First-principles data

Crystal & Method & Remark & Result \\
\hline
tetragonal InGaAs2(100) [zincblende (110)] with a tetragonal AlGaAs2(100) [zincblende (110)] overlayer & r²SCAN+rVV10 & not checked against measurements & valence band lineup (AlGaAs2 measured from InGaAs2) -0.40 eV; conduction band lineup (AlGaAs2 measured from InGaAs2) 0.73 eV \\
Nb2Se3/Cd2SeTe(110) Schottky contact & r2SCAN & - & interface energy E_int 0.37 J m⁻² \\
orthorhombic Pd3Te2(110)/hexagonal Sc5Si3(0001) & r²SCAN+rVV10 & - & work of separation (WoS) 3.31 J m⁻²; shortest interatomic distance across the interface 2.41 Å; Φ(Pd3Te2) − Φ(Sc5Si3) 2.49 eV \\
barium monosilicide/aluminum nitride (10-10) Schottky contact & r²SCAN with HSE06 band edges & this method failed its lab check & Ec − EF at the interface 2.34 eV; EF − Ev at the interface 3.27 eV \\